DFT results

crystal & space group & functional & remark & lowest optical phonon at the zone centre (negative if imaginary) [cm⁻¹] \\
\hline
Mg$_{6}$RhAg$_{2}$ & #164 & PBEsol & - & 59.09 \\
ordered RbCl$_{0.8}$I$_{0.2}$ & #12 & PBEsol & - & 37.66 \\
WNi$_{2}$ & #191 & AM05 & - & 75.55 \\
ordered Hf$_{0.8}$Ti$_{0.2}$C & #87 & PBEsol & - & 166.5 \\
SrVZnF$_{6}$ & #149 & PBEsol & - & 91.29 \\
Cr2HfVN4 & R3m & PBEsol & doubtful & 104.8 \\
MnCo$_{4}$Ga$_{5}$ & #123 & MACE-MPA-0 (machine-learned potential) & - & 68.46 \\
Bi2SSeI2 & Pm & rVV10 & - & 38.68 \\
Co$_{2}$Pt$_{3}$ & #139 & PBEsol & - & 80.35 \\
V$_{2}$Pt & #69 & MEAM (force field) & - & 190.8 \\
Sc3Ta2NbC6 & C2/m & PBEsol & - & 148.4 \\
ZrTa5Nb4 & P4/mmm & PBEsol & - & 34.38 \\